Simulation summary

When Re on Al's site in Al4Sb3As [P-43m] (an ordered alloy) is calculated with DD-RSH-CAM (remark: spin-orbit coupling matters here, and is left out; less sure for a partly filled d or f shell), the ε(+/0) − E<sub>v</sub> is 0.44 eV, the E<sub>c</sub> − ε(+/0) is 1.03 eV, the ε(0/−) − E<sub>v</sub> is 0.99 eV and the E<sub>c</sub> − ε(0/−) is 0.48 eV.
When Bi on Si's site in Si2N2O [Cmc21] (net spin 1 μB at charge -2 and 0 μB at charge -3, in a metastable form at charge -2) is calculated with HSE06 hybrid DFT (remark: it has rearranged away from the named sites; one charge is never the lowest (negative U); the same atoms are lower as another defect; one vibration describes it poorly; such values missed their lab check), the S<sub>HR</sub> in charge state -2, from the geometry of charge state -3 is 63, the effective phonon energy at charge -2, -2/-3 configuration coordinate is 13 meV, the S<sub>HR</sub> in charge state -3, from the geometry of charge state -2 is 88, the effective phonon energy at charge -3, -2/-3 configuration coordinate is 20 meV and the emission bandwidth at 0 K for hole capture by a center of charge -3 is 0.44 eV.
We ran HSE06+rVV10 on r²SCAN+rVV10 geometries on one K atom on suspended single-layer 1H-MoSe<sub>2</sub> with a vacancy cluster of one Mo plus its six nearest-neighbour Se atoms (remark: the same calculation in r2SCAN+rVV10 missed its lab check; the empty opening is metastable) and found that its binding energy at the most stable site, relative to the free atom (positive = bound) is 3.12 eV, its transition-state energy for penetration relative to the free atom is -2.29 eV, its energy at the most stable site relative to an adatom on the pristine sheet is -1.54 eV and its energy change from an adatom on the pristine sheet to the transition state for crossing the sheet is -0.71 eV.
When an O atom (bonded to 1 In and 2 Ga; 3.75 Å from the defect) at an O vacancy holding one H (charge +1; as H on metal; the missing O was bonded to 1 In and 2 Ga; nearest metals Ga at 1.9 Å, Ga at 2.1 Å, In at 2.2 Å, Ga at 3.6 Å and Ga at 3.6 Å) in a-InGaO (In:Ga = 1:5) is calculated with HSE06 on r²SCAN geometries (remark: such values missed their lab check; a learned potential made the glass), the ¹⁷O QCC (C_Q) is 3.93 MHz.
We ran rev-vdW-DF2 on an ordered monolayer of the carboxylic acid C7H5F9O2 (R-COOH → RCOO* + ½ H2, R = 1H,1H,2H,2H-perfluorohexyl) on bare NiAl(110) (2.47 molecules per nm², 2 per cell) (remark: not checked against measurements) and found that its energy of reaction per attached molecule starting from the unfunctionalised substrate and the gas (negative if downhill) is -1.86 eV, its area-normalised energy of reaction between the uncoated substrate and the vapour (negative when exothermic) is -4.6 eV/nm² and its φ (uncoated substrate) is 4.89 eV.
We ran HSE06 on r²SCAN+rVV10 geometries on AlN (wurtzite), Ca content 8.33% and Ti content 8.33% of cation sites ((0001) film at 0% biaxial strain, one quasi-random Al40Ca4Ti4N48 cell, lowest unconstrained path found for polarization reversal in 48 formula units) and found that its calculated E<sub>gap</sub> (at the transition state) is 2.94 eV.
We ran TASK on r²SCAN geometries on diamond (Fd-3m) with Sb on 0.781% of the C sites (1.4×10²¹ cm⁻³) (periodic array of neutral dopants, at the undoped r2SCAN lattice, no spin-orbit coupling) (remark: not checked against measurements) and found that its calculated undoped host band gap is 4.302 eV.
We ran r2SCAN meta-GGA on a Ga atom (bonded to 4 O; 3.55 Å from the defect) at an O vacancy holding one H (charge -1; as H on metal; the missing O was bonded to 2 Ga and 2 Zn; nearest metals Ga at 1.6 Å, Zn at 1.7 Å, Zn at 2.0 Å, Ga at 2.5 Å and Zn at 3.4 Å) in amorphous phase of InGaZnO<sub>4</sub> (3 K/ps quench) (remark: not checked against measurements; a learned potential made the glass; it may ionize in a larger cell; metals trap two of the electrons, and in HSE06 such forms are almost never as stable as charge +1; without the cell's charged background, about 0.2 eV higher per unit of positive charge; with the core hole its sign may differ) and found that its Ga 1s binding energy shift in the initial-state approximation, relative to the Ga mean in the pristine film is 0.21 eV and its Ga 1s binding energy shift in the initial-state approximation, relative to the same atom without the defect is -0.06 eV.
We ran r²SCAN+rVV10 on polar orthorhombic (Pca21) HfO2 with Y on 6.25% of the cation sites and compensating vacancies on 1.56% of the O sites (clamped to the polar phase's (111) plane at +3% biaxial strain, in its own lowest orientation, one quasi-random Hf30Y2O63 cell) (remark: not checked against measurements) and found that its film energy relative to the polar orthorhombic phase (Pca2_1) film is 0.0 meV per formula unit.
When an extra Ir atom in amorphous La2Si2O7 (Fermi level at mid-gap) is calculated with PBEsol on r²SCAN geometries (remark: not checked against measurements; a learned potential made the glass), the thermodynamically stable charge state is 1 e.
We ran r²SCAN+rVV10 on a C atom (bonded to 3 H and N; one of 6 alike) of intact adsorbed SiH(NMe2)3 on bare (0001)-oriented β-Si<sub>3</sub>N<sub>4</sub> surface (coverage 0.67 per nm²) (remark: the surface is metastable, as it has a lower form; at best metastable, as a reacted form is lower) and found that its d_C-H is 1.09 angstrom, its d_C-N is 1.49 angstrom and its Δz above the uppermost heavy atom of the adsorbate-free surface is 2.1 angstrom.
When the reaction Ti-O + HCl → Ti-Cl + H-O of one molecule with one Ti-O bond in amorphous TiO2 (at one 2.03 Å bond picked as typical, with the attacked Ti bonded to 6 O, and the leaving O to 3 Ti at angles of 107° and 118° to the bond) is calculated with r²SCAN+rVV10 (remark: a learned potential made the glass; other bonds change too; the molecule splits at another bond first), the reaction-energy zero-point correction ΔZPE (free gas and pristine glass as reference) is 0.17 eV.
When gallium impurity at the CSL Σ9 (221)[1-10] symmetric tilt boundary in fcc copper (substituting on the most open Cu site, one solute atom per 0.77 nm²) is calculated with r2SCAN meta-GGA (remark: this method missed its lab check), the segregation energy relative to a substitutional site in bulk Cu (negative = favorable segregation) is -0.04 eV.
When Ti_Ge-doped rutile-type GeO<sub>2</sub> (P42/mnm) at 6.25% Ge-site occupancy (2.2×10^21 cm^-3) (periodic array of neutral dopants, at the undoped r2SCAN lattice, no spin-orbit coupling) is calculated with LAK on r²SCAN geometries (remark: not checked against measurements), the band center of the lowest Ti d-derived CB state above the valence-band maximum is 3.56 eV, the minimum energy of the lowest Ti d level in the CB, measured from the valence band maximum is 3.43 eV, the upper edge of the lowest Ti d-derived band in the conduction band, above the VBM is 3.65 eV, the occupation of the first Ti d level within the conduction band is 0.0 % and the localization on Ti of the lowest Ti d level in the CB is 85 %.
When a Ga atom (bonded to 4 O; 3.17 Å from the defect) at interstitial H (charge +1; as a hydroxyl; nearest metals In at 2.5 Å, Zn at 2.5 Å, Zn at 2.8 Å, In at 2.9 Å and In at 3.0 Å) in amorphous oxide with a metal composition of In:Ga:Zn = 3:2:1 is calculated with LAK on r²SCAN geometries (remark: such values missed their lab check; a learned potential made the glass), the C_Q(⁷¹Ga) is 16.2 MHz.
When an ordered monolayer of the carboxylic acid C7HF5O2 (R-COOH → RCOO* + ½ H2, R = pentafluorophenyl) on bare Pt(111) substrate (3.75 molecules per nm², 2 per cell) is calculated with rev-vdW-DF2 (remark: not checked against measurements), the energy of reaction per attached molecule starting from the unfunctionalised substrate and the gas (negative if downhill) is -0.73 eV, the area-normalised energy of reaction between the uncoated substrate and the vapour (negative when exothermic) is -2.7 eV/nm² and the φ (uncoated substrate) is 5.99 eV.